With r2SCAN+SOC, we obtain for a Cd substitutional (Cd_{Cu}) in fcc Cu (substitution level 1/27) (remark: doubtful) a density of states within about 0.4 eV of the Fermi energy of 0.262 states/eV per atom.
With HSE, we obtain for P substituting for Se (next to 4 Mo) in NaMo6Se8 (R-3) (1 in 16) (remark: doubtful: it includes the strain energy of another functional's geometry) a substitutional energy of 0.69 eV.